polar orthorhombic (Pca21) Hf0.5Zr0.5O2 with La on 6.25% of the cation sites and compensating vacancies on 1.56% of the O sites, (001) film at -2% biaxial strain, one quasi-random Hf15Zr15La2O63 cell; r²SCAN+rVV10; mean Bader charge on La atoms 2.13 e; mean Bader charge on Hf atoms 2.72 e; mean Bader charge on Zr atoms 2.68 e; mean Bader charge on O atoms -1.35 e
charge-compensated Y-doped tetragonal HfO$_{2}$ (P42/nmc) with Y on 6.25% of cation sites and vacancies on 1.56% of O sites, coherent with the (111) plane of the polar phase at -1% biaxial strain, in its own most stable orientation, one SQS supercell (Hf$_{30}$Y$_{2}$O$_{63}$); r²SCAN (remark: the same calculation in r2SCAN+rVV10 missed its lab check; the tetragonal cell is distorted, and is tetragonal only on average); tr(ε^S)/3 (static, relative) 30.8; static permittivity normal to the film at fixed strain, with its fourfold axis at about 55° to the film's normal 29.7; minimum principal value of the static relative permittivity tensor at fixed strain 20.5; median principal value of the static relative permittivity tensor, constant strain 32.2; highest principal static relative permittivity at constant strain 39.6
amorphous InGaZnO4 of low density (5.53 g/cm³), O atom (bonded to 1 Ga and 2 Zn; 3.95 Å from the defect) at interstitial H (charge +1; as a hydroxyl; nearest metals Ga at 2.3 Å, Ga at 2.3 Å, Zn at 2.5 Å, In at 2.9 Å and In at 3.0 Å); r²SCAN (remark: not checked against measurements; a learned potential made the glass; includes a lasting rearrangement of the glass; without the cell's charged background, about 0.2 eV higher per unit of positive charge; with the core hole its sign may differ); O 1s XPS binding energy shift (initial-state approximation) referenced to the mean of all O sites in the defect-free film -0.21 eV; change in the atom's initial-state O 1s binding energy on introducing the defect -0.07 eV
an isolated pair of neutral Na and As atoms, lowest electronic state found, positive if the As end is positive; scalar-relativistic r²SCAN; μ at 0.5 Å separation 0.76 D; μ at 0.6 Å separation -1.27 D; μ at 0.7 Å separation -4.10 D; μ at 0.8 Å separation -4.33 D; μ at 0.9 Å separation -4.61 D; μ at 1 Å separation -4.86 D
the reaction Ru(acac)2(CO)2(g) + 6 Al(CH3CH(CH2)CH3)3(g) → RuAl6(s) + 2 CH3CCC(CH3)O(g) + 7 CH3CH(CH3)CH3(g) + 11 CH3C(CH2)CH3(g) + 2 CO(g) + H2(g) + 2 H2O(g), acac: acetylacetonate; ωB97M(2) with measured sublimation enthalpies and rev-vdW-DF2's formation energy of the solid (remark: the same calculation in ωB97M-V missed its lab check); ΔH$_{rxn}$(298 K) 6.17 eV
reaction cyclo[CH$_{2}$CH$_{2}$CH$_{2}$CHCH]* → cyclo[CH$_{2}$CH$_{2}$CHCHCH]* + H* on Si-terminated NbSi$_{2}$(10$\bar{1}$2); r²SCAN+rVV10//rev-vdW-DF2 (remark: the same calculation in rev-vdW-DF2 missed its lab check; the barrier may be too low, as DFT didn't follow the whole path); E$_{a}$ from the adsorbed reactant 0.79 eV; apparent activation energy relative to the gas-phase reactant -0.47 eV
2H-phase WSe$_{2}$ (P63/mmc) with 2% Nb-for-W substitution (dopant concentration 3.2×10²⁰ cm⁻³), layered bulk crystal, periodic neutral dopants, pristine r2SCAN+rVV10 cell, no SOC; r²SCAN on r²SCAN+rVV10 geometries (remark: not checked against measurements; the sampled k-points may miss some valleys); E$_{V}$ − E$_{F}$ 0.179 eV; depth of the Fermi level below the CBM 1.293 eV
Co in P63/mmc, free-standing 0.85 nm diameter [0001] nanowire, 22 atoms per repeat, 300 K, current along the wire; GGA-PBEsol (remark: not checked against measurements; a lower magnetic state may have been missed); Sharvin conductance at a Fermi-level offset of -0.2 eV 7.74 G₀; Sharvin conductance at a Fermi-level offset of -0.1 eV 7.67 G₀; Sharvin conductance at a Fermi-level offset of +0.1 eV 7.28 G₀; Sharvin conductance at a Fermi-level offset of +0.2 eV 7.94 G₀